Within HSE, an oxygen self-interstitial adjacent to a hydrogen interstitial defect in monoclinic gallium oxide (net magnetization 0 μB (q = +1), 1 μB (q = 0)) (remark: a lower electronic state was found; one charge is never the lowest (negative U); one vibration describes it poorly; the host also self-traps holes; from an extrapolated curve; such barriers missed their lab check, and real ones can be far lower) is found to have a hole capture barrier from Marcus theory (initial charge state 0) of 0.08 eV. Within r²SCAN, a substitutional sulfur dopant adjacent to a substitutional gallium dopant in silicon-I (net magnetization 0 μB (q = +1), 1 μB (q = 0)) (remark: such barriers missed their lab check, and real ones can be far lower) is found to have a Marcus-theory energy barrier to electron capture, initial charge +1 of 0.09 eV and a classical activation energy for hole capture at charge 0, from the CC diagram of 2.15 eV. Within r²SCAN, As on B's site in cubic BAs (F-43m) (net spin 1 μB at charge +1 and 0 μB at charge 0) (remark: such barriers missed their lab check, and real ones can be far lower) is found to have a Marcus-theory energy barrier to electron capture, initial charge +1 of 0.80 eV. A copper interstitial defect in α-alumina (R3̄c, rhombohedral) (net magnetization 1 μB (q = +2), 0 μB (q = +1)) was studied in r²SCAN (remark: such barriers missed their lab check, and real ones can be far lower), where its Marcus-theory energy barrier to electron capture, initial charge +2 equals 2.49 eV and its hole capture barrier from Marcus theory (initial charge state +1) equals 0.10 eV. Zinc at the silicon position in 4H-silicon carbide (h configuration on the Si sublattice, M(q = +1) = 3 μ_B, M(q = 0) = 2 μ_B) was studied in DD-r2SCAN (remark: the spin is unsure; such barriers missed their lab check, and real ones can be far lower), where its hole capture barrier from Marcus theory (initial charge state 0) equals 0.00 eV. Within DD-r2SCAN, platinum at the titanium position in rutile titanium dioxide (net magnetization 2 μB (q = +2), 1 μB (q = +1)) (remark: the spin is unsure; depends on the cell's size; such barriers missed their lab check, and real ones can be far lower) is found to have a Marcus-theory energy barrier to electron capture, initial charge +2 of 1.39 eV. Within r²SCAN, copper at the yttrium position in C-type yttrium oxide (Y site, CN = 6 (O), d_avg = 2.28 Å, M = 2 μB (q = 0), 1 μB (q = -1), metastable at q = -1) (remark: the host also self-traps holes; such barriers missed their lab check, and real ones can be far lower) is found to have a hole capture barrier from Marcus theory (initial charge state -1) of 0.04 eV. A missing gallium atom adjacent to iron at the gallium position in wurtzite gallium nitride (net magnetization 3 μB (q = +1), 2 μB (q = 0)) was studied in HISS (remark: the spin is unsure; may be a broken-symmetry spin state; the carrier's state changes on the way, so the curve is extrapolated; the carrier changes its orbital on the way; such barriers missed their lab check, and real ones can be far lower), where its Marcus-theory energy barrier to electron capture, initial charge +1 equals 1.78 eV.